{"formula": "MoRu6Al5", "sg": "Immm", "xc": "DFT (r2SCAN)", "V/N [Å³ per atom]": 13.5}
{"formula": "Y3NiPdCuAl3", "sg": "P-6", "xc": "DFT (r2SCAN)", "V/N [Å³ per atom]": 19.0}
{"formula": "AcZnAsO", "sg": "P4/nmm", "xc": "DFT (r2SCAN)", "V/N [Å³ per atom]": 20.4}
{"formula": "intermetallic YPd4CuIn2", "sg": "R-3m", "xc": "DFT (r2SCAN)", "V/N [Å³ per atom]": 17.4}
{"formula": "NaLuFeO3 (sodium lutetium iron oxide)", "sg": "Cmcm", "xc": "r²SCAN+U", "V/N [Å³ per atom]": 15.6}
{"formula": "Ba2RhTiO6 (barium rhodium titanium oxide)", "sg": "Fm-3m", "xc": "DFT (r2SCAN)", "V/N [Å³ per atom]": 12.8}
{"formula": "intermetallic Hf3MnFe8", "sg": "R3m", "xc": "DFT (r2SCAN)", "V/N [Å³ per atom]": 14.0}
{"formula": "FrAlF4·2H2O", "sg": "C2/c", "xc": "DFT (r2SCAN)", "V/N [Å³ per atom]": 12.1}